compound & space group & case & method & remark & base-10 logarithm of the permeability in atoms per meter per second at 100 °C & base-10 logarithm of the permeability in atoms per meter per second at 400 °C & base-10 logarithm of the permeability in atoms per meter per second at 800 °C \\
\hline
vanadium(IV) carbide (VC) & Fm$\bar{3}$m, cubic & interstitial O (O$_\text{i}$) diffusion, O replacing C at rest, the C atom kicked out, gas reference O$_2$ at 1 bar, dilute, no compounds formed & r²SCAN + harmonic transition-state theory & not checked against measurements; run without spin, though r2SCAN would give the crystal moments; a lower path may have been missed & -38.7 & -13.4 & -1.5 \\